First-principles data

| formula | space group | system | method | remark | result |
|---|---|---|---|---|---|
| MgO | Fm-3m | (V_Mg–V_O) defect complex, charge -1, spin 1/2, about C4v symmetry, nucleus: O with 6 Mg at 2.09 to 2.12 Å, 3.59 Å from the atom with the most spin, mean of 4 alike | r2SCAN on HSE06 geometries | in a test radical the isotropic part was over 25% off the all-electron value | isotropic ¹⁷O hyperfine coupling a -1.15 MHz; axial ¹⁷O hyperfine coupling b (A∥ = a + 2b) -0.12 MHz |
| non-crystalline Ga2O3 | - | O atom (bonded to 3 Ga; 2.34 Å from the defect) at an O vacancy (charge +2; the missing O was bonded to 3 Ga; nearest metals Ga at 2.6 Å, Ga at 2.8 Å, Ga at 2.8 Å, Ga at 3.0 Å and Ga at 3.2 Å) | HSE06 on r2SCAN geometries | such values missed their lab check; a learned potential made the glass | quadrupole coupling C_Q of ¹⁷O 6.32 MHz |
| amorphous InGaZnO4 with a low mass density of 4.75 g cm⁻³ | - | O atom (neighbours Ga at 1.82 Å (which has 4 O), In at 2.14 Å (4 O), In at 2.15 Å (5 O); 2.72 Å from the defect) at an O vacancy (charge +1; the missing O was bonded to 1 In, 1 Ga and 1 Zn; nearest metals In at 1.7 Å, Zn at 1.9 Å, Ga at 2.7 Å, Zn at 2.9 Å and Zn at 3.6 Å) | r2SCAN meta-GGA | a learned potential made the glass; this form is never the stable one in HSE06 | net s spin on the atom (in its PAW sphere) 0.011 electrons; net p spin on the atom (in its PAW sphere) 0.055 electrons |
| bare α-Al2O3(0001) | - | F atom (in F4Mo; bonded to Mo; one of 3 alike) of reacted MoF6 (split into F4Mo (on Al and O) and 2 × F (on Al)), coverage 0.73 per nm² | r2SCAN on r2SCAN+rVV10 geometries | other products may be lower; less sure, as electrons probably drifted into a level that the hole pulls down | Bader charge of F (with the core hole, counting its charge) 0.05 e; adsorbate's gain of Bader electrons with the core hole (which overstates the charge transfer) 0.46 |